Calculated properties

compound & symmetry & functional & Debye characteristic temperature from elastic data [K] \\
\hline
ZrGa2Al & I-4m2 & hybrid DFT (HSE06) & 475.8 \\
Mg₂PbZnSe₄ & I4̄2m & DFT-PBEsol & 136.0 \\
SrPb₃S₄ & Cmmm & DFT-PBEsol & 242.3 \\
W₇Ir & C2/m & DFT-PBEsol & 357.2 \\
WMnMoAl & F4̄3m & DFT-PBEsol & 402.8 \\
Ti₂NiPd₂ & Cm & EAM (force field) & 273.4 \\
CaInAsO & P63mc & DFT-PBEsol & 299.3 \\
MgZnPbSnS₄ & P2/m & MACE-MPA-0 (machine-learned potential) & 253.6 \\
InSiO3 & P-31m & hybrid DFT (HSE06) & 502.8 \\
ZrNb₂W & P4/mmm & DFT-PBEsol & 210.2 \\
LaSeF & P6̄m2 & DFT-PBEsol & 319.4 \\
AgSbS & Pmn2₁ & hybrid DFT (HSE06) & 165.5 \\
CaCu₂Sn₂ & C2/m & hybrid DFT (HSE06) & 266.2 \\
Cd5S3SeTe & Imm2 & hybrid DFT (HSE06) & 201.4 \\
Sc6Zn2CO & Fm-3m & DFT-PBEsol & 535.6 \\
ZnIn₃PSe₄ & P1 & PET-MAD-S 1.6 (machine-learned potential) & 224.0 \\